{"formula": "SiCl₂N(CH₃)₂(ads) → N(CH₃)₂(ads) + SiCl₂(ads) on NiSi₂(111) with Si termination", "xc": "harmonic transition-state theory on RPBE//rev-vdW-DF2", "log10 kf(200 °C) in s⁻¹": 3.3, "log10 kf(300 °C) in s⁻¹": 4.7, "log10 kf(400 °C) in s⁻¹": 5.7, "common logarithm of the rate constant of the back reaction in s⁻¹ per site, at 300 °C and unit coverages": 5.4}
{"formula": "Ga-O scission by HOAc (aqueous, Ga₂O₃ modeled as the cluster Ga(OH)₂(H₂O)-OGa(OH)₂(H₂O))", "case": "3 extra explicit H2O, [etchant] = 1 M, incoming ligand coordinates to the metal first", "xc": "ωB97M-V/SMD//B3LYP-D4", "remark": "this method missed its lab check; includes the metal's uptake of water; the metal may hold too few waters; forms with a further bridge, which can be much lower, were left out", "E_elec(RC) rel. to isolated reactants [kJ/mol]": -86.4, "electronic energy change from the isolated reactants to the first TS (gallium–oxygen bond formation and hydrogen transfer) [kJ/mol]": -75.2, "electronic energy of the pre-cleavage intermediate bearing a new non-water ligand on the metal, referenced to the free reactants [kJ/mol]": -111.7, "relative electronic energy of TS2 (Ga-O scission, separated reactants as zero) [kJ/mol]": -53.8, "electronic energy of the product complex relative to the isolated reactants [kJ/mol]": -79.4}
{"formula": "InGaZnO₄ in the amorphous phase", "case": "Zn atom (bonded to 5 O; 3.40 Å from the defect) at interstitial H (charge -1; as H on metal; nearest metals Ga at 1.6 Å, Zn at 1.8 Å, Ga at 2.9 Å, In at 3.0 Å and Ga at 3.2 Å)", "xc": "DFT-r2SCAN", "remark": "such values missed their lab check; a learned potential made the glass; usually not the lowest form at this charge; the sign means little, as η is near 1", "electric quadrupole interaction constant C_Q(⁶⁷Zn) [MHz]": 15.4, "asymmetry parameter η of the electric field gradient tensor": 1}
{"formula": "zinc blende indium arsenide", "case": "Si interstitial (Siᵢ)", "xc": "HSE06 + a hydrogenic model with r2SCAN's band mass", "remark": "a lower state may be missing; spin-orbit coupling matters here, and is left out; this method missed its lab check", "(2+/1+) level relative to the valence band maximum [eV]": 0.42, "(2+/1+) level's depth below the conduction band minimum [eV]": 0.01, "(1+/0) level relative to the valence band maximum [eV]": 0.43, "(1+/0) level's depth below the conduction band minimum [eV]": 0.00}
{"formula": "amorphous GaZnO_x (Ga/Zn = 1/1)", "case": "Zn atom (bonded to 4 O; to 5 O without the defect; 3.27 Å from the defect) at interstitial H (charge +1; as a hydroxyl; nearest metals Ga at 2.4 Å, Ga at 2.6 Å, Zn at 2.6 Å, Zn at 2.6 Å and Zn at 2.6 Å)", "xc": "LAK on r2SCAN geometries", "remark": "such values missed their lab check; a learned potential made the glass; includes a lasting rearrangement of the glass", "electric quadrupole interaction constant C_Q(⁶⁷Zn) [MHz]": -22.0}
{"formula": "α-quartz SiO2", "sg": "P3221", "case": "Cu on Si's site, charge +1, spin 2, about C2 symmetry, nucleus: O with 2 Si at 1.61 to 1.62 Å, 4.01 Å from the atom with the most spin, mean of 2 alike", "xc": "r2SCAN on HSE06 geometries", "remark": "a lower, rearranged state exists; in a test radical the isotropic part was over 25% off the all-electron value", "isotropic ¹⁷O HFCC [MHz]": -0.83, "anisotropic ¹⁷O hyperfine coupling constant b (A∥ = a + 2b) [MHz]": -1.91}
{"formula": "gaseous MoFCl4", "case": "name: tetrachlorofluoromolybdenum", "xc": "CCSD(T)//ωB97X-D3(BJ)", "remark": "not checked against measurements; a large triples correction", "VIE [eV]": 9.41}
{"formula": "the gas-phase reaction LaI3 → LaI2 + I", "xc": "a collision-limit estimate on CCSD(T)//PBE0-D3(BJ)", "remark": "not checked against measurements", "upper-limit estimate of log10(k∞ / s⁻¹) at T = 200 °C": -24.6, "upper-limit estimate of log10(k∞ / s⁻¹) at T = 300 °C": -17.4, "upper-limit estimate of log10(k∞ / s⁻¹) at T = 400 °C": -12.3}